DFT results

ordered Ga₀.₅Al₀.₅Sb in P-4m2, Tiᵢ defect, ordered phase of the alloy, optimal growth conditions for incorporation, Ti chemical potential -1.04 eV relative to its elemental reference; r2SCAN+rVV10 with HSE06 band edges (remark: a lower state may be missing; the defect may not keep this charge in a larger cell; not checked against measurements); charge-state +3 formation energy (E_F at the VB maximum): 1.73 eV
amorphous InGaO_x (In/Ga = 1/2), O atom (bonded to 1 In and 2 Ga; 3.61 Å from the defect) (the lower in coupling of 2 such) at an O vacancy with one H 2.7 Å away (charge -1; as H on metal; the missing O was bonded to 1 In and 2 Ga; the metals nearest to the vacant site are Ga at 0.8 Å, In at 2.3 Å, Ga at 2.8 Å, Ga at 3.2 Å and Ga at 3.5 Å); HSE06 on r2SCAN geometries (remark: such values missed their lab check; a learned potential made the glass; metals trap two of the electrons, and in HSE06 such forms are almost never as stable as charge +1); ¹⁷O C_Q: -2.18 MHz
amorphous In-Ga-Zn oxide (In:Ga:Zn = 3:1:1), In atom (bonded to 6 O; 3.95 Å from the defect) at an O vacancy holding two H (charge 0; as two H on metals; the missing O was bonded to 1 In and 2 Ga; nearest metals Ga at 2.0 Å, Ga at 2.2 Å, In at 2.7 Å, In at 3.4 Å and In at 3.6 Å); DFT-r2SCAN (remark: not checked against measurements; a learned potential made the glass; with the core hole its sign may differ); initial-state ΔBE(In 1s) vs. the In mean in the defect-free film: -0.10 eV; initial-state ΔBE(In 1s) vs. the same atom without the defect: 0.11 eV
wurtzite GaN, V_N-Zn_Ga complex, q = +1, S = 1/2, approximate Cs symmetry; r2SCAN on HSE06 geometries (remark: this charge is never the stable one); total spin population on the Ga atoms: 0.55 electrons; total spin population on the N atoms: 0.37 electrons; total spin population on the Zn atoms: 0.08 electrons
bare Ir(111) surface, ordered monolayer of the phosphonic acid C2H7O3P (R-PO(OH)2 → RPO3H* + ½ H2, R = ethyl), grafting density 5.24 molecules/nm², 1 per simulation cell; r2SCAN+rVV10 on rev-vdW-DF2 geometries (remark: this kind of calculation missed its lab check; such changes were mostly too negative); ΔΦ: -2.79 eV
MgCp2 adsorbed on bare Pt(111), coverage 0.94 per nm², intact; rev-vdW-DF2 (remark: the same calculation in r2SCAN+rVV10 missed its lab check; partly dissociated, with a bond stretched by over 18%); adsorption energy, defined as E(adsorbate/surface) − E(surface) − E(free adsorbate): -2.82 eV
amorphous InGaO_x (In/Ga = 2/1), In atom (bonded to 6 O; 3.96 Å from the defect) at an O vacancy (charge +2; the missing O was bonded to 1 In and 2 Ga; nearest metals Ga at 2.1 Å, In at 2.2 Å, Ga at 2.6 Å, Ga at 2.8 Å and In at 3.6 Å); HSE06 on r2SCAN geometries (remark: such values missed their lab check, which had only other elements; a learned potential made the glass; includes a lasting rearrangement of the glass); ¹¹⁵In quadrupole coupling C_Q (eQV_zz/h): -184 MHz
amorphous InGaZnO_x (In/Ga/Zn molar ratio 2/1/3), O atom (bonded to 3 In and 1 Zn; 4.00 Å from the defect) at interstitial H (charge +1; as a hydroxyl; nearest metals In at 2.5 Å, In at 2.6 Å, Ga at 2.6 Å, Zn at 2.7 Å and In at 2.7 Å); DFT-r2SCAN (remark: such values missed their lab check; a learned potential made the glass); ¹⁷O C_Q: 2.32 MHz; EFG asymmetry parameter η: 0.74